Simulation summary

Formula & Space group & System & Theory & Volume [Å³ per atom] \\
\hline
La2CoGe & R3m & - & PBEsol & 27.7 \\
KRbH2F4 & I422 & - & vdW-DF2 & 15.0 \\
Ga2AlN2Sb & Cm & - & HSE12s & 15.1 \\
CaMgPtGaO6 & R3 & - & LDA & 10.6 \\
Nb6C2ON3 & Cm & -1.2% (001) biaxial strain & r2SCAN+SOC & 11.5 \\
TaNb3V4Al4 & Pmm2 & +0.5% biaxial strain in the (001) plane & r2SCAN & 15.6 \\
RhZn2Al6 & P-62m & - & HISS & 15.3 \\
Co7Al & Fm-3m & - & r2SCAN & 11.1 \\